Simulation summary

formula	space group	system	functional	remark	result
MnO4Ti (0 0 1)	P2/c, monoclinic	slab thickness = 7.3 Å	PBEsol+U	not the ground state; doubtful: it includes the strain energy of another functional's geometry	surface formation energy 1.63 J m⁻²
HfNScZr2	P2/m, monoclinic	tungsten-for-zirconium substitution, 1 out of 12	r2SCAN meta-GGA	-	ΔE_sub 1.68 eV
Co2P2Zr	I4/mmm, tetragonal	-	GGA-PBEsol	-	elastic tensor component C13 156.7 GPa; elastic tensor component C33 358.2 GPa; elastic tensor component C44 106.0 GPa; maximum site-projected spin moment 0.494 μB; νH 0.279; longitudinal sound velocity vl (polycrystalline) 7.093 km s⁻¹
FeIrSi2Y	I-4m2, tetragonal	-	r²SCAN+rVV10	-	density of electronic states g(E) within roughly 0.4 eV on either side of the Fermi level 0.474 states/eV per atom
InPt2S3	P-3m1, trigonal	cadmium-for-indium substitution, doped with 16.7% cadmium	r2SCAN meta-GGA	-	density of electronic states g(E) within roughly 0.4 eV on either side of the Fermi level 0.272 states/eV per atom
InNb2Rh2Sb (1 1 0)	I-42d, tetragonal	slab thickness = 8.7 Å	GGA-PBEsol	-	work function φ 4.27 eV
epsilon-Fe2N-type CW2	-	bromine-for-carbon substitution (site 1 of 2), 1 out of 9	GGA-PBEsol	-	ΔE_sub 7.37 eV
AlB2-type B2Hf	-	titanium-for-hafnium substitution, 1 out of 8	r2SCAN meta-GGA	-	ΔE_sub 0.08 eV